DFT results

DFT (r2SCAN) predicts that MnCd<sub>2</sub>In<sub>4</sub>Pb<sub>2</sub> (space group Immm, No. 71) has a magnetic moment per atom of 0.0 Bohr magnetons per atom.
DFT (r2SCAN) predicts that YSiS (space group P4/nmm, No. 129) has a magnetic moment per atom of 0.0 Bohr magnetons per atom.
DFT (r2SCAN) predicts that LiSc2O3 (space group Immm) has a magnetic moment per atom of 0.0 Bohr magnetons per atom.
r2SCAN+U predicts that PtVO<sub>4</sub> (space group P2<sub>1</sub>/m, No. 11) (remark: the magnetic order is undecided) has a magnetic moment per atom of 0.0 Bohr magnetons per atom.
DFT (r2SCAN) gives BaOs<sub>2</sub>B<sub>2</sub> (space group I4/mmm, No. 139) (remark: the magnetic order is undecided) a magnetic moment per atom of 0.1 Bohr magnetons per atom.
DFT (r2SCAN) predicts that GeO (space group R3) has a magnetic moment per atom of 0.0 Bohr magnetons per atom.
DFT (r2SCAN) gives BaCeN<sub>2</sub> (space group R-3m, No. 166) a magnetic moment per atom of 0.0 Bohr magnetons per atom.
DFT-PBEsol gives Ca<sub>9</sub>La<sub>6</sub>Mg<sub>4</sub>Ag<sub>20</sub>Au<sub>6</sub>Te<sub>15</sub> (space group P4/mmm, No. 123) a magnetic moment per atom of 0.0 Bohr magnetons per atom.
r2SCAN+rVV10 gives BaPdF<sub>4</sub> (space group Cmc2<sub>1</sub>, No. 36) a magnetic moment per atom of 0.0 Bohr magnetons per atom.
DFT (r2SCAN) predicts that Hf2Ni2Sn (space group P42/mnm) has a magnetic moment per atom of 0.0 Bohr magnetons per atom.
DFT (r2SCAN) predicts that YSc2N3 (space group P-3m1) has a magnetic moment per atom of 0.0 Bohr magnetons per atom.
DFT (r2SCAN) gives Zn<sub>8</sub>CrSn<sub>3</sub>O<sub>2</sub>N<sub>10</sub> (space group Pc, No. 7) a magnetic moment per atom of 0.0 Bohr magnetons per atom.
DFT (r2SCAN) predicts that ScGaAs2 (space group Pna21) has a magnetic moment per atom of 0.0 Bohr magnetons per atom.
DFT (r2SCAN) predicts that Tb<sub>12</sub>P<sub>3</sub>Se<sub>10</sub> (space group R-3m, No. 166) (remark: 4f moments left out) has a magnetic moment per atom of 0.0 Bohr magnetons per atom.
r2SCAN+U gives olivine-type LiNiAsO<sub>4</sub> a magnetic moment per atom of 0.0 Bohr magnetons per atom.
DFT (r2SCAN) predicts that GeTe (space group R-3m, No. 166) has a magnetic moment per atom of 0.0 Bohr magnetons per atom.
DFT-PBEsol predicts that Mg<sub>4</sub>In<sub>3</sub>H<sub>2</sub> (space group I4/mmm, No. 139) has a magnetic moment per atom of 0.0 Bohr magnetons per atom.
r2SCAN+rVV10 gives La3RuN5 (space group Pnma) a magnetic moment per atom of 0.0 Bohr magnetons per atom.
DFT-PBEsol predicts that Rb<sub>2</sub>NiZn<sub>6</sub> (space group P321, No. 150) has a magnetic moment per atom of 0.0 Bohr magnetons per atom.
DFT-PBEsol gives PbCuOSe (space group P4/nmm) a magnetic moment per atom of 0.0 Bohr magnetons per atom.
r2SCAN+rVV10 gives TlInO2 (space group R-3m) a magnetic moment per atom of 0.0 Bohr magnetons per atom.
DFT (r2SCAN) gives LiCuMn<sub>7</sub>Te<sub>12</sub> (space group P-3m1, No. 164) a magnetic moment per atom of 1.3 Bohr magnetons per atom.
DFT (r2SCAN) predicts that K<sub>4</sub>MgP<sub>14</sub> (space group P-1, No. 2) has a magnetic moment per atom of 0.0 Bohr magnetons per atom.
r2SCAN+rVV10 gives CsRbZn2MnTe4 (space group Ima2) a magnetic moment per atom of 0.0 Bohr magnetons per atom.